Compound	Space group	Case	Method	Remark	Result
HfO2/SiO2 on s-Si0.75Ge0.25(001) (pseudomorphic to Si)	-	Si atom (bonded to 1 N at 1.84 Å, 2 Si at 2.38 to 2.49 Å and 1 Ge at 2.53 Å; bonded to the added N; 1.8 Å into the Si0.75Ge0.25 from the Si0.75Ge0.25/SiO2 interface at the channel's upper face) at N on Si's site with added H (charge 0; 3.2 Å into the Si0.75Ge0.25 from the Si0.75Ge0.25/SiO2 interface at the channel's upper face) in a stack	r²SCAN ΔSCF on HSE06 geometries	atoms' shifts narrowly missed their lab check; one small model of the interface; the alloy is an ordered stand-in; the frozen core made Si's shifts 12% too large in test molecules	ΔE_B(Si 2p) with respect to the mean E_B inside the Si0.75Ge0.25 without the defect 0.95 eV
atomistic model 3 of SiO2 on the (001) surface of silicon	-	Si atom (bonded to 1 H at 1.51 Å and 3 Si at 2.35 Å; bonded to the added H; 5.0 Å into the Si from the interface) at a Si vacancy with added 3 H (charge -1; 3.3 Å into the Si from the interface) in a stack	HSE06 ΔSCF	atoms' shifts narrowly missed their lab check; one small model of the interface; the frozen core made Si's shifts 12% too large in test molecules	E_B(Si 2p, with defect) − E_B(Si 2p, same atom without defect) -0.55 eV
hafnium silicate	I4_1/amd	complex formed by a Ti substitutional on Hf and an O vacancy (Ti(Hf)–V(O)), charge 0, atom: Si with 3 O at 1.65 to 1.68 Å, 1.4 Å from the defect	PBEsol ΔSCF on r²SCAN geometries	such values missed their lab check; the frozen core may make Si's shifts 10 to 20% too large	ΔBE(Si 2p) vs. defect-free bulk -0.99 eV
4H-silicon carbide	-	complex formed by a Si-on-C antisite defect and a F interstitial (Si(C)–F(i)), 4H polytype, charge +1, on the C site with 4 Si at 1.89 Å, atom: Si with 1 F at 1.64 Å and 3 Si at 2.11 to 2.16 Å, part of the defect	PBEsol ΔSCF on r²SCAN geometries	such values missed their lab check; the frozen core may make Si's shifts 10 to 20% too large	Si 2p binding energy minus its site-averaged value in the defect-free lattice -0.87 eV